DFT results

Calculations on Bi6S11I (P1) (middle one of the dopant pairs) with r2SCANh (remark: doubtful: it includes the strain energy of another functional's geometry) yield a binding energy Eb of the defect pair (negative for attraction) of -1.120 eV. With HSE12s, we obtain for the (010) surface of ScAlO3 (P21/m) (8.1 Å film) a computed band gap Eg of 5.04 eV. With DFT-PBEsol, we obtain for a V(Se)^{×} center in Al2SSe2 (Imm2) (calculated in a cell of 45 atoms) a computed largest spacing between adjacent energy levels near the Fermi level of 1.229 eV and a computed gap between the highest occupied and lowest unoccupied levels of 1.229 eV. Calculations on a Ga(Ge) center in CaYAuGe (F-43m) (1/8 substitution) with DFT (r2SCAN) yield a substitution energy of 0.21 eV.